compound  symmetry  system  functional  result
Nb3W  Immm  -  DFT (r2SCAN)  shear modulus 38 GPa; modulus of elasticity in tension 108 GPa
Ba4Pt  R-3m  -  r2SCAN+rVV10  V/N 53 Å³/atom
CsBa5Ta4Nb2O18  Pmmm  -  DFT (r2SCAN)  energy width ΔE of the transparent range above the lowest plasmon resonance 2.82 eV; energy width of the hyperbolic regime 0.00 eV; chroma 73; lightness index L* 41; CIELAB a* 68; b* component in CIE L*a*b* color space 26
K3Ni2SbO6  P63/mcm  -  r2SCAN+U  compression modulus 111 GPa
Mn2Si3  P-4c2  -  DFT (r2SCAN)  net magnetization 0.4 μ_B/atom
AgNbO3 (0001) surface  R-3  -  DFT (r2SCAN)  surface energy per unit area 0.4 J m-2
RhTa9O24  P1  -  hybrid DFT (HSE06)  calculated smallest direct gap 3.43 eV
La2LuTh4N7  P1  -  r2SCAN, for the best-conducting or the mean polarisation  lowest plasmon excitation energy (polarization-averaged or polarized along the best-conducting direction) 2.02 eV
TeS2 (0001) surface  R-3m  -  r2SCAN+rVV10  surface energy per unit area 0.1 J m-2
MoTc6Ge  P-6m2  -  DFT (r2SCAN)  E_f 0.1 eV atom⁻¹
W6OsPt  Pm-3  -  DFT (r2SCAN)  compression modulus 327 GPa
LiBiSe2  P41212  (201) surface  r2SCAN+rVV10  surface energy per unit area 0.4 J m-2